Calculated properties

Crystal	Space group	Theory	Remark	Formation energy referenced to the P4mm phases of BaTiO₃ and SrTiO₃ [meV/atom]
BaSrTi₂O₆	#107	CHGNet 0.3.0 (machine-learned potential)	doubtful: the cell and its end members may not have kept one structure	3.069